## elemental silicon, complex of zinc at a substitutional site and sulfur at a substitutional site, charge +1, spin 1/2, about Cs symmetry, nucleus: Si with 4 Si at 2.35 to 2.36 Å, 3.81 Å from the atom with the most spin, mean of 2 alike, the higher in isotropic coupling's size of 2 such
r²SCAN on HSE06 geometries results
remark: probably depends on the cell's size
N↑ − N↓ in the atom's Voronoi cell: 0.018 electrons

## aqueous [Ge(C2H3NO2)(OH)4]²⁻, octahedral, singlet, ligand bound by 1 O on N and 1 carbonyl O; ligand, in any protonation state: acetohydroxamate
ωB97M-V/SMD//B3LYP-D4 with no outer waters results
HOMO level: -7.876 eV
lowest unoccupied molecular orbital (LUMO) energy (state may be diffuse): 0.915 eV
solvation energy from a continuum solvent model: -898.8 kJ/mol
μ about the COM: 6.68 D

## gallium mononitride, complex of nitrogen-site sulfur and gallium-site iron, charge 0, spin 2, about Cs symmetry, nucleus: N with 4 Ga at 1.96 to 1.97 Å, 2.8 Å from the atom with the most spin
PBEsol on HSE06 geometries results
¹⁴N isotropic hyperfine coupling constant: 4.26 MHz
¹⁴N anisotropic hyperfine constant b (A∥ = a + 2b): 0.45 MHz
e²Qq/h (¹⁴N): 0.15 MHz
N↑ − N↓ in the atom's Voronoi cell: 0.034 electrons

## amorphous In-Ga oxide (In:Ga = 1:1), O atom (bonded to 3 In; 3.27 Å from the defect) at an O vacancy (charge 0; the missing O was bonded to 3 In and 1 Ga; nearest metals Ga at 1.6 Å, In at 2.1 Å, In at 2.6 Å, In at 2.6 Å and Ga at 3.6 Å)
r2SCAN meta-GGA results
remark: not checked against measurements; a learned potential made the glass; with the core hole its sign may differ
O 1s binding energy shift without final-state effects, relative to the O average in the defect-free film: -0.90 eV
ΔE$_{B}$(O 1s, initial state) with respect to the same site in the defect-free cell: -0.14 eV

## Ir(111), with a quarter layer of O in fcc hollows (2×2), band of the skeletal bend at CH bonded to two C and Ir (the 2nd highest in wavenumber of 4 such; one mode per cell) at the reacting site after the step RuCp2 → Ru(C5H5)* + C5H5*, computational cell 1.0 nm² in area
r²SCAN+rVV10 results
remark: not checked against measurements; the product may have lower forms
per-cell infrared absorption intensity for light polarized normal to the surface: 0.1 km/mol

## Nb_Ir in IrSi(011) (Si-terminated, site depth 3.5 Å), crystal axes b, a, c in order of increasing length
r²SCAN+rVV10 on rescaled rev-vdW-DF2 geometries results
remark: the same calculation in rev-vdW-DF2 missed its lab check on pure metals
formation energy of substitutional Nb on the Ir site (referenced to the elemental solids): 0.75 eV

## aqueous Ti-O scission with H$_{2}$O$_{2}$ as the etching species (no O-O cleavage, Ti(OH)$_{2}$F-OTi(OH)$_{3}$ cluster for TiO$_{2}$), 1 M etchant, 3 more waters treated explicitly, bond from the metal to the incoming group forms first
PBE0-D3(BJ)/SMD//B3LYP-D4 results
remark: this method missed its lab check; the metal has fewer neighbors than in many solids, so may react far more easily than its film; the metal may hold too few waters; ωB97M-V's barriers on metals are below measured ones; forms with a further bridge, which can be much lower, were left out
ΔG‡(25 °C, largest rise from reactants or any earlier minimum): 39.8 kJ/mol
log10(k$_{Eyring}$/s⁻¹) per bond at 25 °C with 1 mol/L etchant: 5.8

## clean InP(001)-2×4 with mixed dimers, reaction H2Se(g) → SeH* + H* (dissociative adsorption; SeH goes to the In atom and H to the P atom) at the two atoms of one dimer (bare In and bare P), 2.77 nm² cell
r²SCAN+rVV10 results
zero-point correction to the barrier height measured from the adsorbed reactants: -0.07 eV
ΔE$_{ZPE}$ of the TS, referenced to infinitely separated reactants: -0.02 eV
ΔZPE_ads (pre-reaction state): 0.04 eV
ZPE contribution to the product energy relative to the separated reactants: 0.05 eV

## hydroxylated α-cristobalite SiO$_{2}$(101) (single silanols, 4.9 OH/nm²), Hf atom (in C7H14HfN3; bonded to 3 N and 5 C, and to O of the surface) of the adsorbed product of the step O-Hf(C5H5)(NMe2)2* + N2H4 → O-Hf(C5H5)(NMe2)(NHNH2)* + HNMe2 (earlier: HfCp(NMe2)3 binds at O-H and loses NMe2 as HNMe2), surface concentration Γ = 0.61 nm⁻²
PBEsol ΔSCF on r²SCAN+rVV10 geometries results
remark: its lab check passed, but had no case like this; its calibration, in a metal, may not carry over; the product may have lower forms; less sure for a transition metal in a compound
Hf 4f7/2 BE (vs. E$_{vac}$ of the adsorbate-free surface, one-point calibration to experiment): 21.34 eV

## near-interface Si dangling bond (N_3 back-bonds) in the SiO$_{2}$/Si$_{3}$N$_{4}$ stack, 2.0 Å into the amorphous Si3N4 from interface 1, total charge +1, reaction: Si-H → bare Si + H on a nearby anion
r2SCAN meta-GGA results
remark: one path at one site in one model; only H's modes are counted; not checked against measurements
ΔZPE of the forward barrier for H: -0.113 eV
zero-point energy contribution to the forward reaction barrier for deuterium: -0.080 eV
change in reverse barrier height due to zero-point energy, H case: -0.158 eV
ZPE correction to the reverse activation energy (D): -0.112 eV
ΔE$_{ZPE}$ (reaction, H): 0.046 eV
ZPE(final state) − ZPE(initial state), D isotope: 0.032 eV

## amorphous In-Zn oxide (In:Zn = 5:1), In atom (with a share of the trapped electrons; neighbours O at 2.09, 2.19, 2.27 and 2.56 Å; nearest metal In at 3.20 Å; 1.71 Å from the defect) at an O vacancy with one H 3.4 Å away (charge -1; as H on metal; the missing O was bonded to 3 In and 1 Zn; the metals nearest to the vacant site are In at 1.7 Å, In at 2.0 Å, In at 2.4 Å, In at 2.5 Å and Zn at 3.7 Å)
r2SCAN meta-GGA results
remark: such values missed their lab check, which had only other elements; a learned potential made the glass; the structure isn't a minimum in HSE06; it may ionize in a larger cell; metals trap two of the electrons, and in HSE06 such forms are almost never as stable as charge +1
C_Q(¹¹⁵In): -257 MHz
quadrupole asymmetry parameter η: 0.88

## acetic acid adsorbed on fluorinated monoclinic ZrO2(001), with 7.5 bridging F per nm², coverage 0.93 per nm², intact
RPBE-D3//r²SCAN+rVV10 results
remark: not checked against measurements
adsorption energy E$_{ads}$ (negative = exothermic): -1.14 eV

## solid C9H19BN2 (SMILES [BH3-]c1n(C(C)C)cc[n+]1C(C)C), molecular crystal, space group P21/c, Z = 4 in the primitive cell
r²SCAN-D4//rev-vdW-DF2 results
remark: the same calculation in rev-vdW-DF2 missed its lab check on differences between like compounds
sublimation energy excluding zero-point and thermal contributions: 106.1 kJ/mol
sublimation enthalpy ΔH$_{sub}$ at 298 K: 99.7 kJ/mol
D4 London dispersion contribution to the sublimation energy (no vibrations): 49.0 kJ/mol

## non-crystalline Ga-Zn oxide of metal composition Ga:Zn = 1:1, O atom (bonded to 1 Ga and 2 Zn; 3.37 Å from the defect) at an O vacancy with one H 3.9 Å away (charge -1; as H on metal; the missing O was bonded to 3 Ga; the metals nearest to the vacant site are Ga at 1.3 Å, Ga at 1.5 Å, Zn at 1.8 Å, Zn at 3.2 Å and Zn at 3.3 Å)
r2SCAN meta-GGA results
remark: such values missed their lab check; a learned potential made the glass; metals trap two of the electrons
¹⁷O QCC (C_Q): 4.81 MHz
quadrupole asymmetry parameter η: 0.37

## initially bare W(110), then modified (added H: 4.7 per nm²), recoil ejection of WH from the surface, kick along the outward normal to the group WH as a whole with ligands that it shared with its neighbours, which has 10 W-W, 1 W-H and 2 H-W bonds to the surface and whose W lies 1.11 Å below the highest atom, 0.85 nm² cell at 0 K
r2SCAN meta-GGA results
remark: this method missed its lab check on differences between elements' cohesive energies
unrelaxed removal energy of neutral WH (all atoms fixed): 10.76 eV

## a free-standing (101) film of 8 cation layers cut from monoclinic (P21/c) Hf0.5Zr0.5O2, Hf and Zr in alternate planes, with 2 H2O taken up on each face per 41 Å² cell
one-shot HSE06 on r²SCAN+rVV10 orbitals and geometries results
remark: not checked against measurements; sensitive to the arrangement of H
ionisation energy change ΔIE from the bare film (bulk band-edge reference, two-face average): 0.87 eV